DFT results

compound & symmetry & case & functional & remark & result \\
\hline
C-type Y$_{2}$O$_{3}$ & - & migration of the Cl interstitial, path: the lowest for long-range travel, charge -1 & r2SCAN & a rival form or path lies close; not checked against measurements & ΔV$_{m}$ (> 0 if the migration barrier rises under compression) 2.2 Å3; minimum ∂E$_{m}$/∂ε$_{biax}$ over orientations, (001) plane, tensile strain positive -65 meV/%; strain derivative of the migration barrier for biaxial strain in the (001) plane (tensile positive), maximum over orientations 58 meV/%; min. dE_m/dε over orientations (uniaxial stress ∥ [110], tensile ε > 0) -58 meV/%; largest (most positive) strain coefficient of the migration energy among orientations, under uniaxial tension along [110] 46 meV/% \\
C54 TiSi2 & Fddd & Ag migration by the vacancy mechanism, path: the lowest for long-range travel along one line, on Ti's site, paired with a vacancy of Ti & PBEsol & a rival form or path lies close; not checked against measurements & ΔV$_{m}$ (> 0 if the migration barrier rises under compression) 7.9 Å3; biaxial strain sensitivity of the activation energy for migration, (001) plane, tension positive -118 meV/%; strain derivative of the migration barrier for uniaxial stress along [100] (tensile strain positive) -71 meV/% \\
α-Al & - & diffusion of the Mn$_{Al}$-V$_{Al}$ complex, path: the lowest for long-range travel & r2SCAN & a rival form or path lies close; the same calculation in PBEsol missed its lab check & ΔV$_{m}$ (> 0 if the migration barrier rises under compression) 5.5 Å3; minimum ∂E$_{m}$/∂ε$_{biax}$ over orientations, (111) plane, tensile strain positive -55 meV/%; strain derivative of the migration barrier for biaxial strain in the (111) plane (tensile positive), maximum over orientations -20 meV/%; min. dE_m/dε over orientations (uniaxial stress ∥ [100], tensile ε > 0) -67 meV/%; largest (most positive) strain coefficient of the migration energy among orientations, under uniaxial tension along [100] 17 meV/% \\
4H-SiC & - & migration of the Li interstitial, path: the lowest for long-range travel within one plane, charge +1 & r2SCAN & a rival form or path lies close; not checked against measurements & ΔV$_{m}$ (> 0 if the migration barrier rises under compression) 1.6 Å3; biaxial strain sensitivity of the activation energy for migration, (001) plane, tension positive -18 meV/%; min. dE_m/dε over orientations (uniaxial stress ∥ [100], tensile ε > 0) -46 meV/%; largest (most positive) strain coefficient of the migration energy among orientations, under uniaxial tension along [100] 13 meV/% \\
wurtzite BeO & P6$_{3}$mc & diffusion of the Cu$_{Be}$-V$_{Be}$ complex, path: the lowest for long-range travel within one plane, charge -2 & r2SCAN & a rival form or path lies close; not checked against measurements & ΔV$_{m}$ (> 0 if the migration barrier rises under compression) 0.1 Å3 \\
zincblende SiGe & - & migration of the K interstitial, an ordered alloy, path: the lowest for long-range travel, charge +1 & PBEsol & a rival form or path lies close; not checked against measurements & ΔV$_{m}$ (> 0 if the migration barrier rises under compression) 3.2 Å3; biaxial strain sensitivity of the activation energy for migration, (001) plane, tension positive -20 meV/%; min. dE_m/dε over orientations (uniaxial stress ∥ [110], tensile ε > 0) -73 meV/%; largest (most positive) strain coefficient of the migration energy among orientations, under uniaxial tension along [110] 54 meV/% \\
HfZrO$_{4}$ & Pc & migration of the Cu interstitial, an ordered alloy, path: the lowest for long-range travel along one line, charge +1 & PBEsol & a rival form or path lies close; not checked against measurements & ΔV$_{m}$ (> 0 if the migration barrier rises under compression) 2.5 Å3; biaxial strain sensitivity of the activation energy for migration, (001) plane, tension positive -69 meV/%; strain derivative of the migration barrier for uniaxial stress along [100] (tensile strain positive) -57 meV/% \\
β-Si$_{3}$N$_{4}$ & P6$_{3}$/m & migration of the Be interstitial, path: the lowest for long-range travel along one line, charge +2 & r2SCAN & a rival form or path lies close; not checked against measurements & ΔV$_{m}$ (> 0 if the migration barrier rises under compression) -3.7 Å3; biaxial strain sensitivity of the activation energy for migration, (001) plane, tension positive 52 meV/%; min. dE_m/dε over orientations (uniaxial stress ∥ [100], tensile ε > 0) -26 meV/%; largest (most positive) strain coefficient of the migration energy among orientations, under uniaxial tension along [100] 79 meV/% \\
rutile GeO2 & P42/mnm & Ti migration by the vacancy mechanism, path: the lowest for long-range travel along one line, on Ge's site, paired with a vacancy of Ge, charge -4 & PBEsol & a rival form or path lies close; not checked against measurements & ΔV$_{m}$ (> 0 if the migration barrier rises under compression) 2.7 Å3; biaxial strain sensitivity of the activation energy for migration, (001) plane, tension positive -33 meV/%; min. dE_m/dε over orientations (uniaxial stress ∥ [100], tensile ε > 0) -120 meV/%; largest (most positive) strain coefficient of the migration energy among orientations, under uniaxial tension along [100] 103 meV/% \\
bixbyite In$_{2}$O$_{3}$ & - & diffusion of the Sn$_{In}$-V$_{In}$ complex, path: the lowest for long-range travel, charge -2 & HSE06 & a rival form or path lies close; not checked against measurements & ΔV$_{m}$ (> 0 if the migration barrier rises under compression) 2.0 Å3; minimum ∂E$_{m}$/∂ε$_{biax}$ over orientations, (001) plane, tensile strain positive -137 meV/%; strain derivative of the migration barrier for biaxial strain in the (001) plane (tensile positive), maximum over orientations 89 meV/%; min. dE_m/dε over orientations (uniaxial stress ∥ [110], tensile ε > 0) -47 meV/%; largest (most positive) strain coefficient of the migration energy among orientations, under uniaxial tension along [110] 73 meV/% \\
ZB GaAs & - & diffusion of the Al$_{Ga}$-V$_{Ga}$ complex, path: the lowest for long-range travel, charge -3 & HSE06 & a rival form or path lies close; the same calculation in r2SCAN missed its lab check & ΔV$_{m}$ (> 0 if the migration barrier rises under compression) 1.0 Å3; minimum ∂E$_{m}$/∂ε$_{biax}$ over orientations, (001) plane, tensile strain positive -48 meV/%; strain derivative of the migration barrier for biaxial strain in the (001) plane (tensile positive), maximum over orientations 81 meV/%; min. dE_m/dε over orientations (uniaxial stress ∥ [110], tensile ε > 0) -26 meV/%; largest (most positive) strain coefficient of the migration energy among orientations, under uniaxial tension along [110] 54 meV/% \\
beta-Ga2O3 & C2/m & Fe migration by the interstitial mechanism, path: the lowest for long-range travel along one line, charge +3 & HSE06 & a rival form or path lies close; not checked against measurements & ΔV$_{m}$ (> 0 if the migration barrier rises under compression) -1.4 Å3 \\
bcc Nb & - & diffusion of the W$_{Nb}$-V$_{Nb}$ complex, path: the lowest for long-range travel & r2SCAN & a rival form or path lies close; an unconfirmed saddle; the same calculation in PBEsol missed its lab check & ΔV$_{m}$ (> 0 if the migration barrier rises under compression) -0.5 Å3; minimum ∂E$_{m}$/∂ε$_{biax}$ over orientations, (110) plane, tensile strain positive -66 meV/%; strain derivative of the migration barrier for biaxial strain in the (110) plane (tensile positive), maximum over orientations 71 meV/%; strain derivative of the migration barrier for uniaxial stress along [100] (tensile strain positive) 2 meV/% \\
zincblende GaP & - & migration of the Cl interstitial, path: the lowest for long-range travel, charge +1 & HSE06 & a rival form or path lies close; not checked against measurements & ΔV$_{m}$ (> 0 if the migration barrier rises under compression) 3.1 Å3; minimum ∂E$_{m}$/∂ε$_{biax}$ over orientations, (001) plane, tensile strain positive -45 meV/%; strain derivative of the migration barrier for biaxial strain in the (001) plane (tensile positive), maximum over orientations 32 meV/%; min. dE_m/dε over orientations (uniaxial stress ∥ [110], tensile ε > 0) -30 meV/%; largest (most positive) strain coefficient of the migration energy among orientations, under uniaxial tension along [110] 61 meV/% \\
wurtzite GaN & P63mc & F migration by the interstitial mechanism, path: the lowest for long-range travel along one line, charge -1 & PBEsol & a rival form or path lies close; not checked against measurements & ΔV$_{m}$ (> 0 if the migration barrier rises under compression) 2.6 Å3; biaxial strain sensitivity of the activation energy for migration, (001) plane, tension positive -223 meV/%; strain derivative of the migration barrier for uniaxial stress along [100] (tensile strain positive) -75 meV/% \\
face-centered cubic Au & - & migration of the F interstitial, path: the lowest for long-range travel & PBEsol & this method missed its lab check & ΔV$_{m}$ (> 0 if the migration barrier rises under compression) -0.6 Å3; minimum ∂E$_{m}$/∂ε$_{biax}$ over orientations, (111) plane, tensile strain positive -34 meV/%; strain derivative of the migration barrier for biaxial strain in the (111) plane (tensile positive), maximum over orientations 16 meV/%; strain derivative of the migration barrier for uniaxial stress along [100] (tensile strain positive) 0 meV/% \\
fcc Cu & - & migration of the O interstitial, path: the lowest for long-range travel & PBEsol & this method missed its lab check & ΔV$_{m}$ (> 0 if the migration barrier rises under compression) 1.7 Å3; minimum ∂E$_{m}$/∂ε$_{biax}$ over orientations, (111) plane, tensile strain positive -128 meV/%; strain derivative of the migration barrier for biaxial strain in the (111) plane (tensile positive), maximum over orientations 13 meV/%; strain derivative of the migration barrier for uniaxial stress along [100] (tensile strain positive) -3 meV/% \\
monoclinic HfO$_{2}$ & - & migration of the Co interstitial, path: the lowest for long-range travel within one plane, charge 0 & r2SCAN & a rival form or path lies close; not checked against measurements & ΔV$_{m}$ (> 0 if the migration barrier rises under compression) 8.6 Å3 \\
α-Al2O3 & R-3c & C migration by the vacancy mechanism, path: the lowest for long-range travel, on O's site, paired with a vacancy of O, charge 0 & PBEsol & a rival form or path lies close; not checked against measurements & ΔV$_{m}$ (> 0 if the migration barrier rises under compression) 3.7 Å3; biaxial strain sensitivity of the activation energy for migration, (001) plane, tension positive -370 meV/%; min. dE_m/dε over orientations (uniaxial stress ∥ [100], tensile ε > 0) -231 meV/%; largest (most positive) strain coefficient of the migration energy among orientations, under uniaxial tension along [100] 0 meV/% \\
Mo & Im$\bar{3}$m & diffusion of the Cr$_{Mo}$-V$_{Mo}$ complex, path: the lowest for long-range travel & RPBE & a rival form or path lies close; the same calculation in PBEsol missed its lab check & ΔV$_{m}$ (> 0 if the migration barrier rises under compression) 0.3 Å3; minimum ∂E$_{m}$/∂ε$_{biax}$ over orientations, (110) plane, tensile strain positive -47 meV/%; strain derivative of the migration barrier for biaxial strain in the (110) plane (tensile positive), maximum over orientations 37 meV/%; min. dE_m/dε over orientations (uniaxial stress ∥ [100], tensile ε > 0) -3 meV/%; largest (most positive) strain coefficient of the migration energy among orientations, under uniaxial tension along [100] -2 meV/% \\
hcp Ru & P63/mmc & Re migration by the vacancy mechanism, path: the lowest for long-range travel, on Ru's site, paired with a vacancy of Ru & RPBE & a rival form or path lies close; the same calculation in PBEsol missed its lab check & ΔV$_{m}$ (> 0 if the migration barrier rises under compression) 2.8 Å3; biaxial strain sensitivity of the activation energy for migration, (001) plane, tension positive -80 meV/%; min. dE_m/dε over orientations (uniaxial stress ∥ [100], tensile ε > 0) -57 meV/%; largest (most positive) strain coefficient of the migration energy among orientations, under uniaxial tension along [100] 23 meV/% \\
ZB InP & - & diffusion of the Ga$_{In}$-V$_{In}$ complex, path: the lowest for long-range travel, charge -3 & r2SCAN & this method missed its lab check & ΔV$_{m}$ (> 0 if the migration barrier rises under compression) -0.3 Å3; minimum ∂E$_{m}$/∂ε$_{biax}$ over orientations, (001) plane, tensile strain positive -49 meV/%; strain derivative of the migration barrier for biaxial strain in the (001) plane (tensile positive), maximum over orientations 101 meV/%; min. dE_m/dε over orientations (uniaxial stress ∥ [110], tensile ε > 0) -25 meV/%; largest (most positive) strain coefficient of the migration energy among orientations, under uniaxial tension along [110] 60 meV/% \\
anatase TiO$_{2}$ & I4$_{1}$/amd & migration of the Cl interstitial, path: the lowest for long-range travel within one plane, charge -1 & HSE06 & a rival form or path lies close; not checked against measurements & ΔV$_{m}$ (> 0 if the migration barrier rises under compression) -5.1 Å3; biaxial strain sensitivity of the activation energy for migration, (001) plane, tension positive -88 meV/%; min. dE_m/dε over orientations (uniaxial stress ∥ [100], tensile ε > 0) -98 meV/%; largest (most positive) strain coefficient of the migration energy among orientations, under uniaxial tension along [100] 28 meV/% \\
CuAu-type InGaAs$_{2}$ & - & migration of the Si interstitial, an ordered alloy, path: the lowest for long-range travel within one plane, charge +2 & r2SCAN & a rival form or path lies close; not checked against measurements & ΔV$_{m}$ (> 0 if the migration barrier rises under compression) 5.7 Å3; biaxial strain sensitivity of the activation energy for migration, (001) plane, tension positive -91 meV/%; minimum strain derivative of the migration barrier over orientations, for tensile strain under uniaxial stress along [100] of the tetragonal cell -103 meV/%; maximum strain derivative of the migration barrier over orientations, for tensile strain under uniaxial stress along [100] of the tetragonal cell 13 meV/% \\